Al2SiS (I-42d) by PBEsol → E_f -0.34 eV/atom
BiTe2Br4 (P-1), freestanding sheet, 2L by HSE06+D3 → mean nearest-neighbor separation 2.747 angstrom, vertical distance between the top and bottom atoms 9.959 angstrom, mean interlayer distance 6.103 angstrom
ordered Mg0.25Cd0.5Zn0.25S (I-4), neutral Zn-on-Mg antisite, relative to the pure elements, supercell of 32 atoms by MACE-MPA-0 (machine-learned potential) → defect formation energy 1.26 eV
Sc3Ru2In3 intermetallic (P31m), neutral vacant Sc site, 24-atom host supercell by optPBE-vdW → density of states N(E) averaged over approximately E_F ± 0.4 eV 0.746 states/eV per atom
indium bismuth sulfide (InBiS), freestanding sheet by PBEsol+D3(BJ) → E_vac − E_CBM 3.45 eV
NiCu3 intermetallic (Pmmn), (0 0 1) face, film thickness 8.6 Å by MACE-MPA-0 (machine-learned potential) → surface formation energy 1.41 J m-2
ordered Cd0.25Hg0.75Se0.25Te0.75 (R3m), Br atom occupying a Te lattice site, substituted fraction x = 1/12 by r²SCAN → a 9.200 angstrom, unit-cell parameter c 11.25 angstrom, average nearest-neighbor distance at the 4-coordinate dopant site 3.090 angstrom, change in cell volume per atom 1.265 %
Cu8Ni4InSn3 (I4mm) by r²SCAN → density of states N(E) averaged over approximately E_F ± 0.4 eV 0.432 states/eV per atom, mixing energy relative to Cu2NiSn and Cu2NiIn in the P4/nmm structure 0.348 meV per atom